Calculated properties

At the PBEsol level, gadolinium orthoniobate (GdNbO4) (space group C2/c) shows a minimum interatomic distance of 1.854 angstrom.

At the r2SCAN level, CdZnSSe (space group Pm) shows a minimum interatomic distance of 2.339 angstrom.

According to r2SCAN, RhAsTe (space group P21/c) has a minimum interatomic distance of 2.462 angstrom.

According to r2SCAN, Cr2Ag2SiS6 (space group C2/m) (remark: not the ground state) has a minimum interatomic distance of 2.295 angstrom.

At the PBEsol level, Fe2Tb2CSi2 (space group C2/m) shows a minimum interatomic distance of 1.765 angstrom.

According to HSE06, Fr5Br2I3 (space group C2/m) has a minimum interatomic distance of 3.788 angstrom.

According to r2SCAN, Tl2RuCl2Br4 (space group C2/m) has a minimum interatomic distance of 2.298 angstrom.

At the HSE06 level, HgCdMg2Se4 (space group Cm) shows a minimum interatomic distance of 2.571 angstrom.

According to HSE06, ZnHgSSe (space group Pm) has a minimum interatomic distance of 2.356 angstrom.

At the r2SCAN level, Al5Ni2Co2Ru (space group Cm) shows a minimum interatomic distance of 2.458 angstrom.

At the r2SCAN level, In3Ag7 (space group C2/m) shows a minimum interatomic distance of 2.896 angstrom.

According to HSE06, HgCdMgTe3 (space group Cm) has a minimum interatomic distance of 2.798 angstrom.

According to r2SCAN, BiNbZr3 (space group C2/m) has a minimum interatomic distance of 2.839 angstrom.

According to r2SCAN, Cu2MnRb2Te4 (space group C2/m) has a minimum interatomic distance of 2.540 angstrom.

At the PBEsol level, Ru3Co2Ni2 (space group Cm) shows a minimum interatomic distance of 2.481 angstrom.

According to HSE06, Zn2Ag2TeO6 (space group C2/m) has a minimum interatomic distance of 1.897 angstrom.

At the r2SCAN level, theta-aluminium oxide (space group C2/m) shows a minimum interatomic distance of 1.754 angstrom.

At the r2SCAN level, dithallium triselenide (Tl2Se3) (space group C2/c) shows a minimum interatomic distance of 2.384 angstrom.

According to HSE06, ordered InCl0.6I0.4 (space group C2/m) has a minimum interatomic distance of 3.004 angstrom.

According to r2SCAN, LaAuS2 (space group C2/m) has a minimum interatomic distance of 2.290 angstrom.

At the r2SCAN level, Bi2AgS3F (space group P21/m) shows a minimum interatomic distance of 2.466 angstrom.

According to r2SCAN, ZnMg3Ca (space group P21/m) has a minimum interatomic distance of 2.766 angstrom.

According to r2SCAN, Pt5Ni4 (space group C2/m) has a minimum interatomic distance of 2.616 angstrom.

According to r2SCAN, RhNb (space group P21/m) has a minimum interatomic distance of 2.612 angstrom.

According to r2SCAN, barium metavanadate (BaV2O6) (space group P21/c) has a minimum interatomic distance of 1.644 angstrom.

At the r2SCAN level, Ru3Sr2O8 (space group C2/m) shows a minimum interatomic distance of 1.978 angstrom.

At the r2SCAN level, Ga3Pd2Mg2 (space group C2/m) shows a minimum interatomic distance of 2.517 angstrom.

At the HSE06 level, TlCs2Sb (space group P21/m) shows a minimum interatomic distance of 3.021 angstrom.

According to r2SCAN, Cu2Ca2Si (space group C2/c) has a minimum interatomic distance of 2.461 angstrom.

At the PBEsol level, Ni4PdFe (space group C2/m) shows a minimum interatomic distance of 2.446 angstrom.

At the r2SCAN level, In3PSb2 (space group Cm) shows a minimum interatomic distance of 2.578 angstrom.

According to HSE06, GaInTe3 (space group Cc) has a minimum interatomic distance of 2.568 angstrom.